Ba2LaInO5 (space group Cmc2_1), conduction electrons / r2SCAN with spin–orbit coupling / Seebeck coefficient S at room temperature and doping concentration 1e+18 cm⁻³: -386 μV/K / Seebeck coefficient S at room temperature and doping concentration 1e+19 cm⁻³: -198 μV/K / Seebeck coefficient S at room temperature and doping concentration 1e+20 cm⁻³: -62 μV/K
Na2Mg2FeH8 (space group Pbam), holes / r2SCAN with spin–orbit coupling (remark: The holes are so heavy that they may hop rather than move in bands, which the calculation assumes) / Seebeck coefficient S at room temperature and doping concentration 1e+18 cm⁻³: 765 μV/K / Seebeck coefficient S at room temperature and doping concentration 1e+19 cm⁻³: 567 μV/K / Seebeck coefficient S at room temperature and doping concentration 1e+20 cm⁻³: 369 μV/K / Seebeck coefficient S at room temperature and doping concentration 1e+21 cm⁻³: 177 μV/K
C6H10CdCl4N2 (space group P21/c), holes / HSE06 with spin–orbit coupling / Seebeck coefficient S at room temperature and doping concentration 1e+18 cm⁻³: 532 μV/K / Seebeck coefficient S at room temperature and doping concentration 1e+19 cm⁻³: 337 μV/K / Seebeck coefficient S at room temperature and doping concentration 1e+20 cm⁻³: 164 μV/K / Seebeck coefficient S at room temperature and doping concentration 1e+21 cm⁻³: 68 μV/K
cubic perovskite neodymium aluminate, conduction electrons / r2SCAN with spin–orbit coupling / Seebeck coefficient S at room temperature and doping concentration 1e+18 cm⁻³: -442 μV/K / Seebeck coefficient S at room temperature and doping concentration 1e+19 cm⁻³: -248 μV/K / Seebeck coefficient S at room temperature and doping concentration 1e+20 cm⁻³: -89 μV/K / Seebeck coefficient S at room temperature and doping concentration 1e+21 cm⁻³: -22 μV/K
WCoB (space group Pnma), holes / HSE06 with spin–orbit coupling / Seebeck coefficient S at room temperature and doping concentration 1e+18 cm⁻³: -6 μV/K / Seebeck coefficient S at room temperature and doping concentration 1e+19 cm⁻³: -6 μV/K / Seebeck coefficient S at room temperature and doping concentration 1e+20 cm⁻³: -6 μV/K / Seebeck coefficient S at room temperature and doping concentration 1e+21 cm⁻³: -4 μV/K
lithium trihydrogen selenite (space group Pc), conduction electrons / HSE06 with spin–orbit coupling / Seebeck coefficient S at room temperature and doping concentration 1e+18 cm⁻³: -617 μV/K / Seebeck coefficient S at room temperature and doping concentration 1e+19 cm⁻³: -420 μV/K / Seebeck coefficient S at room temperature and doping concentration 1e+20 cm⁻³: -228 μV/K / Seebeck coefficient S at room temperature and doping concentration 1e+21 cm⁻³: -78 μV/K
Mg2HgSe3 (space group Cc), holes / r2SCAN with spin–orbit coupling / Seebeck coefficient S at room temperature and doping concentration 1e+18 cm⁻³: 564 μV/K / Seebeck coefficient S at room temperature and doping concentration 1e+19 cm⁻³: 369 μV/K / Seebeck coefficient S at room temperature and doping concentration 1e+20 cm⁻³: 195 μV/K / Seebeck coefficient S at room temperature and doping concentration 1e+21 cm⁻³: 64 μV/K
InAl2Sb3 (space group Cc), conduction electrons / r2SCAN with spin–orbit coupling / Seebeck coefficient S at room temperature and doping concentration 1e+18 cm⁻³: -491 μV/K / Seebeck coefficient S at room temperature and doping concentration 1e+19 cm⁻³: -299 μV/K / Seebeck coefficient S at room temperature and doping concentration 1e+20 cm⁻³: -138 μV/K / Seebeck coefficient S at room temperature and doping concentration 1e+21 cm⁻³: -48 μV/K